Simulation summary

1. bare Ni(111), ordered monolayer of the amine C18H39N (R-NH2 → RNH2*, R = octadecyl), 4.81 molecules per nm², 1 per cell: rev-vdW-DF2 (remark: not checked against measurements; uncertain by about 0.2 μB) change in the ferromagnetic slab's spin moment on coating -0.2 μB per molecule
2. clean Co(0001), ordered monolayer of the carboxylic acid C7HF5O2 (R-COOH → RCOO* + ½ H2, R = pentafluorophenyl), Γ = 3.17 molecules nm⁻², 2/cell: BEEF-vdW on rev-vdW-DF2 geometries (remark: not checked against measurements; uncertain by about 0.2 μB) change in the ferromagnetic slab's spin moment on coating 0.0 μB per molecule